crystal	space group	theory	result
Ca4Mg3Zn2	C2/m	r2SCAN	N_3d(EF) of Ca in states/(eV·Ca atom) 0.78; N_3d(EF) of Zn in states/(eV·Zn atom) 0.006
EuAcPd4	F-43m	r2SCAN	N_5d(EF) of Eu in states/(eV·Eu atom) 0.43; N_4f(EF) of Eu in states/(eV·Eu atom) 0.57; N_6d(EF) of Ac in states/(eV·Ac atom) 0.66; N_5f(EF) of Ac in states/(eV·Ac atom) 0.077; N_4d(EF) of Pd in states/(eV·Pd atom) 0.26
LaRu2Ge2B	P4/mmm	r2SCAN	N_5d(EF) of La in states/(eV·La atom) 0.64; N_4f(EF) of La in states/(eV·La atom) 0.11; N_4d(EF) of Ru in states/(eV·Ru atom) 0.47; N_4s(EF) of Ge in states/(eV·Ge atom) 0.032; N_4p(EF) of Ge in states/(eV·Ge atom) 0.23; N_2p(EF) of B in states/(eV·B atom) 0.23
NiPt2Cu	R-3m	r2SCAN	N_3d(EF) of Ni in states/(eV·Ni atom) 0.93; N_5d(EF) of Pt in states/(eV·Pt atom) 0.61; N_3d(EF) of Cu in states/(eV·Cu atom) 0.17
Mg6IrZn	I4/mmm	r2SCAN	N_5d(EF) of Ir in states/(eV·Ir atom) 0.33; N_3d(EF) of Zn in states/(eV·Zn atom) 0.004
La4FeZn	C2/c	r2SCAN	N_5d(EF) of La in states/(eV·La atom) 0.87; N_4f(EF) of La in states/(eV·La atom) 0.099; N_3d(EF) of Fe in states/(eV·Fe atom) 0.78; N_3d(EF) of Zn in states/(eV·Zn atom) 0.011
Y4Pt3Au	Pmm2	r2SCAN	N_4d(EF) of Y in states/(eV·Y atom) 0.82; N_5d(EF) of Pt in states/(eV·Pt atom) 0.12; N_5d(EF) of Au in states/(eV·Au atom) 0.049
CaAuGa	Imm2	r2SCAN	N_3d(EF) of Ca in states/(eV·Ca atom) 0.37; N_5d(EF) of Au in states/(eV·Au atom) 0.087; N_4s(EF) of Ga in states/(eV·Ga atom) 0.045; N_4p(EF) of Ga in states/(eV·Ga atom) 0.74
Ba5ScS6	C2/m	r2SCAN+rVV10	N_5d(EF) of Ba in states/(eV·Ba atom) 0.36; N_3d(EF) of Sc in states/(eV·Sc atom) 0.71; N_3p(EF) of S in states/(eV·S atom) 0.025
NbAgZn6	P4/mmm	r2SCAN	N_4d(EF) of Nb in states/(eV·Nb atom) 1.10; N_4d(EF) of Ag in states/(eV·Ag atom) 0.079; N_3d(EF) of Zn in states/(eV·Zn atom) 0.012
HfNi4Ir	F-43m	r2SCAN	N_5d(EF) of Hf in states/(eV·Hf atom) 0.28; N_3d(EF) of Ni in states/(eV·Ni atom) 0.59; N_5d(EF) of Ir in states/(eV·Ir atom) 0.77
HfNi5B2	Immm	r2SCAN	N_5d(EF) of Hf in states/(eV·Hf atom) 0.37; N_3d(EF) of Ni in states/(eV·Ni atom) 0.41; N_2p(EF) of B in states/(eV·B atom) 0.18
SrNiAu11	C2/m	r2SCAN	N_4d(EF) of Sr in states/(eV·Sr atom) 0.22; N_3d(EF) of Ni in states/(eV·Ni atom) 1.11; N_5d(EF) of Au in states/(eV·Au atom) 0.079
Ni12Sn3As	P4/mmm	r2SCAN	N_3d(EF) of Ni in states/(eV·Ni atom) 0.39; N_5s(EF) of Sn in states/(eV·Sn atom) 0.003; N_5p(EF) of Sn in states/(eV·Sn atom) 0.11; N_4s(EF) of As in states/(eV·As atom) 0.009; N_4p(EF) of As in states/(eV·As atom) 0.30
MnZn15	P-6m2	r2SCAN	N_3d(EF) of Mn in states/(eV·Mn atom) 0.63; N_3d(EF) of Zn in states/(eV·Zn atom) 0.006
CaZrAs	P4/nmm	r2SCAN	N_3d(EF) of Ca in states/(eV·Ca atom) 0.083; N_4d(EF) of Zr in states/(eV·Zr atom) 0.55; N_4s(EF) of As in states/(eV·As atom) 0.002; N_4p(EF) of As in states/(eV·As atom) 0.022